crystal & space group & method & result \\
\hline
Y3NiAl3Sn2 & P-62m & DFT (r2SCAN) & resistivity × MFP, worst axis 27.1 ×10⁻¹⁶ Ω m² \\
ZnCu6Mg5 & #71 & DFT (r2SCAN) & ratio of absorption cross-section to particle volume for a small sphere suspended in water at wavelengths of 400 to 700 nm 13 μm²/μm³; ratio of absorption cross-section to particle volume for a small sphere suspended in water at wavelengths of 700 to 1350 nm 3.0 μm²/μm³ \\